Simulation summary

Y,Ce-codoped polar orthorhombic (Pca2_1) Hf₀.₅Zr₀.₅O₂ with Y on 12.5% and Ce on 6.25% of the cation sites and compensating vacancies on 3.12% of the O sites, stress-free, Hf₁₃Zr₁₃Y₄Ce₂O₆₂ SQS supercell, one configuration
functional: DFT-PBEsol
remark: not checked against measurements; the polar phase is strongly distorted; a more distorted form of the stress-free polar phase is lower
ε_∞ (mean): 5.32

ZrO₂ (polar orthorhombic Pca2₁) doped with Sb on 6.25% of the cation sublattice and charge-balanced by vacancies on 1.56% of O sites, stress-free, Zr₃₀Sb₂O₆₃ SQS supercell, one configuration
functional: DFT-HSE06
remark: not checked against measurements
ε_∞ (mean): 4.78

P42/nmc HfO₂ containing 12.5 cation% Mo and compensating cation vacancies on 6.25% of the cation sites, stress-free, Hf₂₆Mo₄O₆₄ SQS supercell, one configuration
functional: DFT (LDA)
remark: not checked against measurements; the tetragonal cell is distorted, and is tetragonal only on average; the atoms moved further after the cell was relaxed, which leaves some stress
ε_∞ (mean): 5.53

tetragonal (P42/nmc) Hf0.5Zr0.5O2 with Ga on 6.25% of the cation sites, Sc on 6.25% of the cation sites and compensating vacancies on 3.12% of the O sites, stress-free, one quasi-random Hf14Zr14Ga2Sc2O62 cell
functional: r2SCAN+rVV10
remark: not checked against measurements
ε_∞ (mean): 4.85

polar orthorhombic (Pca21) ZrO2 with Sm on 12.5% of the cation sites and compensating vacancies on 3.12% of the O sites, stress-free, one quasi-random Zr28Sm4O62 cell
functional: DFT-r2SCAN
remark: not checked against measurements; a more distorted form of the stress-free polar phase is lower
ε_∞ (mean): 4.86

tetragonal (P42/nmc) ZrO2 with uncompensated vacancies on 1.56% of the O sites, clamped to the polar phase's (111) plane at 0% biaxial strain, in its own lowest orientation, Zr32O63 cell
functional: r2SCAN+rVV10
remark: not checked against measurements
ε_∞ (mean): 5.30

monoclinic (P21/c) ZrO2 with Ga on 6.25% of the cation sites and Ta on 6.25% of the cation sites, stress-free, one quasi-random Zr28Ga2Ta2O64 cell
functional: DFT-PBEsol
remark: not checked against measurements
ε_∞ (mean): 5.32

tetragonal (P42/nmc) ZrO2, stress-free
functional: DFT-r2SCAN
remark: not checked against measurements
ε_∞ (mean): 5.08

tetragonal (P42/nmc) HfO2, clamped to the polar phase's (111) plane at 0% biaxial strain, in its own lowest orientation
functional: r2SCAN+rVV10
remark: not checked against measurements
ε_∞ (mean): 4.76

tetragonal (P42/nmc) HfO₂:Al with Al at a cation-site fraction of 12.5% and compensating V_O at an O-site fraction of 3.12%, stress-free, Hf₂₈Al₄O₆₂ SQS supercell, one configuration
functional: DFT-HSE06
remark: not checked against measurements; the tetragonal cell is distorted, and is tetragonal only on average
ε_∞ (mean): 4.19

scandium and vanadium co-doped ZrO₂, monoclinic P21/c polymorph, 3.12% and 3.12% of cation sites respectively, stress-free, Zr₃₀ScVO₆₄ SQS supercell, one configuration
functional: DFT-r2SCAN
remark: not checked against measurements
ε_∞ (mean): 4.93

tetragonal (P42/nmc) HfO2 with Sn on 6.25% of the cation sites and uncompensated vacancies on 3.12% of the O sites, stress-free, one quasi-random Hf30Sn2O62 cell
functional: DFT (LDA)
remark: not checked against measurements; the tetragonal cell is distorted, and is tetragonal only on average; the cell is held, and may deform if free
ε_∞ (mean): 5.38